bare W(110) against β-Si3N4(0001) with OH and NH densities of 6.0 and 6.0 nm⁻², initial uptake of tetrakis(dimethylamido)hafnium after the inhibitor (dimethylamino)trimethylsilane (100 Pa; a full layer wherever it stays), precursor at 10 Pa by transition-state theory on optB88-vdW//r2SCAN+rVV10 (no better than guessing on published processes) (remark: r2SCAN+rVV10 missed its lab check on sticking probabilities; first steps on ideal surfaces, not a film's selectivity; the slab has a lower form; this approach missed its lab check on selectivity; uptake on W(110) may be too high; uptake on hydroxylated Si3N4 is rough) => log10(rate on W(110) / rate on hydroxylated Si3N4) at 150 °C 2.0, log10(rate on W(110) / rate on hydroxylated Si3N4) at 250 °C 0.8, log10(rate on W(110) / rate on hydroxylated Si3N4) at 350 °C 0.1